[DFT (PBEsol)] Be3 S5 Se3 Zn5 (space group P3m1, no. 156): electron effective mass m* = 0.21 m₀
[r2SCAN meta-GGA] Ag2 Al1 In1 S2 Se2 (space group P1, no. 1): electron effective mass m* = 0.16 m₀
[SG4] At2 Cs2 O1 Rb2 (space group I4/mmm, no. 139): electron effective mass m* = 0.29 m₀
[DFT (PBEsol)] O6 Pb1 Sn2 Sr1 (space group Imm2, no. 44): electron effective mass m* = 0.59 m₀
[HSE06 hybrid DFT] Li6 O1 Te2 (space group P-3m1, no. 164): electron effective mass m* = 0.64 m₀
[r²SCAN+rVV10] Al1 O7 Sc1 Si2 (space group C2, no. 5): electron effective mass m* = 2.00 m₀
[DFT (PBEsol)] Ca2 Cd3 Mg1 Sb4 (space group Cm, no. 8): electron effective mass m* = 0.16 m₀
[HSE06 hybrid DFT] Ba2AsI (space group R-3m): electron effective mass m* = 0.44 m₀
[r²SCAN+D3(BJ)] S2 Se4 Sn2 Zr1 (space group C2/m, no. 12): electron effective mass m* = 0.85 m₀
[r2SCAN meta-GGA] TlAsSe2 (space group R3m): electron effective mass m* = 0.15 m₀
[PBEsol+D3(BJ)] Ca1 Cl1 O6 Tl1 (space group P312, no. 149): electron effective mass m* = 0.43 m₀
[DFT (PBEsol)] Cl5 Cr1 K2 O1 (space group Cm, no. 8) (remark: doubtful): electron effective mass m* = 6.96 m₀
[DFT (PBEsol)] Cd1 S5 Zn4 (space group R3m, no. 160): electron effective mass m* = 0.16 m₀
[r2SCAN meta-GGA] H2 K1 P1 (space group Imm2, no. 44): electron effective mass m* = 0.63 m₀
[r2SCAN meta-GGA] Br1 Hf1 I5 Na2 (space group I4mm, no. 107) (remark: doubtful): electron effective mass m* = 1.17 m₀
[r2SCAN meta-GGA] Ca1 Li4 Sb2 (space group R-3m, no. 166): electron effective mass m* = 0.38 m₀